UY5N6 in No. 12 by r²SCAN -> nearest neighbours (U–N) 2.33 Å, nearest neighbours (Y–N) 2.43 Å
RbBe2B3O7 in No. 31 by r2SCAN shifted to the HSE06 gap -> refractive index at 589 nm (along a) 1.57, refractive index at 589 nm (along b) 1.56, refractive index at 589 nm (along c) 1.53
Ba2SnBi3 in Pnma by r2SCAN+rVV10 -> mean Bader basin volume (Ba) 30.3 Å³, mean Bader basin volume (Sn) 30.7 Å³, mean Bader basin volume (Bi) 43.5 Å³
Sn3Rh2NiSc2La in No. 38 by r²SCAN -> nearest neighbours (Ni–Sn) 2.59 Å, nearest neighbours (Rh–Sn) 2.69 Å, nearest neighbours (Sc–Rh) 2.88 Å, nearest neighbours (La–Rh) 2.95 Å
GeHF5 in No. 9 by r2SCAN+rVV10 -> electron effective mass 0.81 m_e
AgCoSc2C in No. 123 by r²SCAN -> log moment slope with log volume 4.12, hydrostatic bulk modulus 123 GPa
SnRuNiMg in No. 216 by r²SCAN -> interband ε2 (3 eV) 9.5, interband ε2 (5 eV) 7.4
MnCa4O5 in No. 87 by r2SCAN+U shifted to the HSE06 gap -> onset of direct absorption at 1 per μm 5.02 eV, calculated onset above band gap 0.59 eV, onset of direct absorption at 10 per μm 5.93 eV, direct absorption at 589 nm 0.00 per μm, efficiency of an ideal solar cell 0.5 μm thick by direct absorption 0.0 %
Sc2GaN in R-3m by r²SCAN -> mean Bader basin volume (Sc) 10.5 Å³, mean Bader basin volume (Ga) 26.9 Å³, mean Bader basin volume (N) 14.6 Å³
Fe4WNb in No. 216 by r²SCAN -> reflectance (450 nm) 58 %, reflectance (550 nm) 60 %, reflectance (633 nm) 60 %, reflectance (650 nm) 59 %
CuPb2Li2B4O10 in No. 15 by r2SCAN+U -> magnetic moment 0.1 μB/atom
Zn4RbAsP2 in No. 123 by r²SCAN -> quadrupole coupling size (Zn) 16.7 MHz, highest NQR line (Zn) 4.73 MHz, field gradient Vzz (As) 3.50 ×10²¹ V/m², field gradient's asymmetry (As) 0.00, quadrupole coupling size (As) 26.3 MHz, highest NQR line (As) 13.1 MHz
UPbO4 in No. 15 by r²SCAN -> energy above hull 0.0 meV/atom, cohesive energy 5.95 eV/atom, density 8.71 g/cm³, formation energy with spin-orbit coupling -2.659 eV/atom
Au2CaGe in No. 63 by r²SCAN -> field gradient Vzz (Ca) -1.34 ×10²¹ V/m², field gradient's asymmetry (Ca) 0.38, quadrupole coupling size (Ca) 1.33 MHz, highest NQR line (Ca) 0.280 MHz, field gradient Vzz (Ge) 3.32 ×10²¹ V/m², field gradient's asymmetry (Ge) 0.83
AgPd2Mg7 in No. 156 by r²SCAN -> resistivity times mean free path along worst axis 14.1 ×10⁻¹⁶ Ω m²
ordered SnTe0.75Se0.25 in No. 65 by r2SCAN+rVV10 -> nearest neighbours (Sn–Se) 3.05 Å, nearest neighbours (Sn–Te) 3.12 Å
VZrCa2O6 in No. 14 by r2SCAN+U -> gap slope with pressure -9.3 meV/GPa, calculated gap slope with log volume 1.64 eV, calculated least direct gap slope with log volume 0.61 eV, log moment slope with log volume 0.37, hydrostatic bulk modulus 177 GPa
YbB2C in No. 135 by r²SCAN -> magnetic moment 0.0 μB/atom
Ca2TlNaBr6 in No. 146 by r2SCAN+rVV10 -> nearest neighbours (Ca–Br) 2.85 Å, nearest neighbours (Na–Br) 2.98 Å, nearest neighbours (Tl–Br) 3.20 Å
Ti5SbP2 in No. 140 by r²SCAN -> interband ε2 (3 eV) 11, interband ε2 (5 eV) 11
ordered RhSn0.75Ge0.25 in No. 6 by r²SCAN -> mean Bader basin volume (Rh) 18.6 Å³, mean Bader basin volume (Sn) 17.9 Å³, mean Bader basin volume (Ge) 15.2 Å³
C20H6F8N6O6 in No. 2 by r2SCAN+rVV10 -> calculated band gap 4.3 eV
ReBrCl3 in No. 12 by r2SCAN+rVV10 -> nearest neighbours (Re–Cl) 2.30 Å, nearest neighbours (Re–Br) 2.60 Å
GaMg16La2 in No. 160 by r²SCAN (remark: metallic, and in good metals electrons carry most of the heat) -> bulk over shear modulus 1.21, longitudinal sound speed 5.68 km/s, transverse sound speed 3.56 km/s, mean sound speed 3.92 km/s, Debye temperature 403 K, minimum lattice thermal conductivity 0.85 W/(m K)